When a single Mo adatom on a 1-ML pseudomorphic Ir overlayer on Ru(0001) is calculated with transition-state theory on PBEsol with r²SCAN+rVV10's prefactor (remark: not checked against measurements; the added element's arrangement is assumed), the rate per path of hopping in the easiest direction (25 °C) is 160 s⁻¹, the rate per path of hopping in the easiest direction (100 °C) is 19000 s⁻¹, the rate per path of hopping in the easiest direction (250 °C) is 4.6e+06 s⁻¹ and the rate per path of hopping in the easiest direction (400 °C) is 9.7e+07 s⁻¹. When a single Co adatom on Cu(100) with 0.25 ML Si substituted into the top layer is calculated with transition-state theory on RPBE with r²SCAN+rVV10's prefactor (remark: not checked against measurements; the adatom is metastable, as it's lower once it enters or rearranges the surface; the added element's arrangement is assumed), the rate per path of hopping in the easiest direction (25 °C) is 3.1e-06 s⁻¹, the rate per path of hopping in the easiest direction (100 °C) is 0.014 s⁻¹, the rate per path of hopping in the easiest direction (250 °C) is 210 s⁻¹ and the rate per path of hopping in the easiest direction (400 °C) is 43000 s⁻¹. We ran transition-state theory on PBEsol with r²SCAN+rVV10's prefactor on a single Ru adatom on W(110) with 0.25 ML Pt substituted into the top layer (remark: not checked against measurements; the added element's arrangement is assumed) and found that its rate per path of hopping in the easiest direction (25 °C) is 2e-10 s⁻¹, its rate per path of hopping in the easiest direction (100 °C) is 5.1e-06 s⁻¹, its rate per path of hopping in the easiest direction (250 °C) is 0.55 s⁻¹ and its rate per path of hopping in the easiest direction (400 °C) is 330 s⁻¹.